| formula | symmetry | system | method | result | experiment |
|---|---|---|---|---|---|
| ZrPd$_2$Zn$_2$ | - | (100) thin film, slab thickness of about 11 Å, indexed in the ordered cell, Pd atoms nearest the surface replaced with Ni | HSE06 | electronic DOS in a window of about ±0.2 eV centered on the Fermi energy 0.563 states/eV per atom | - |
| β-tungsten silicide | - | point defect C$_{\mathrm{Si}}$, 1/18 substitution | HSE06 | calculated max. energy gap near E$_F$ 0.244 eV; calculated energy of the lowest unoccupied state relative to the highest occupied state 0.244 eV | WSi2 (hexagonal, P6222): band gap = 0.4 eV (film, resistivity vs temperature) |
| Al4Ti3C6 | R-3m | - | HSE06 | E$_{form}$ -0.50 eV per atom | - |
| scheelite-type yttrium vanadate | I4$_1$/a | point defect In$_{\mathrm{V}}$, 1/4 substitution | DD-r2SCANH | calculated energy of the lowest unoccupied state relative to the highest occupied state 2.598 eV; total spin moment per cell 2 μ_B; max. atomic spin moment m$_s$ 0.650 μ_B | - |
| ZrTi2VN4 | F222 | neutral N vacancy (next to 3 Ti, 1 V and 2 Zr), 32-atom cell | r2SCAN | average nearest-neighbor outward relaxation at the defect site 0.044 angstrom; largest atomic shift in the host crystal 0.123 angstrom | - |
| Sc$_3$Ni$_3$Li$_2$ZnAl$_3$ | Imm2 | - | PET-OMat-S (machine-learned potential) | speed of sound (shear waves, polycrystal) 3.154 km/s; Debye temperature derived from elastic moduli 427.1 K | - |
| AlB5N6 | C2 | In substituting for B (site 2 of 3), 1 in 20 | r2SCAN | lattice parameter a 8.497 angstrom; unit cell dimension b 3.825 angstrom; length of lattice vector c 5.362 angstrom; average distance from the dopant site to its 4 nearest neighbors 1.999 angstrom; relative change in mean atomic volume 4.848 % | - |
| boron monoselenide | R$\bar{3}$m | - | r2SCAN+D3(BJ) | lattice parameter a 3.251 angstrom; length of lattice vector c 21.20 angstrom; calculated density 4.610 g cm⁻³; average nearest-neighbor distance 1.885 angstrom; mean spacing of neighbouring layers 7.067 angstrom | - |